Computed values

- Ga3NP2 (I-4m2): DFT-PBEsol strong-absorption onset (α = 10 μm⁻¹) 1.930 eV, power reflection coefficient at 589 nm 32.72 %, refractive index at 589 nm 3.565, Im(ñ) at 589 nm 0.598, refractive index at 193 nm 1.702, Im(ñ) at 193 nm 2.719